DFT results

theta-Al$_{2}$O$_{3}$, $\mathrm{Mg_{Al}}$ defect, charge 0, spin 1/2, on the Al site with 6 O at a mean 1.93 Å, about C1 symmetry, nucleus: O with 2 Al at 1.83 to 1.96 Å and 1 Mg at 2.12 Å, with the most spin / r2SCAN on HSE06 geometries (remark: HSE06, which gave the structure, may spread the hole too far; in a test radical the isotropic part was over 25% off the all-electron value) / isotropic ¹⁷O hyperfine coupling a: -70.9 MHz / axial ¹⁷O hyperfine coupling b (A∥ = a + 2b): -88.8 MHz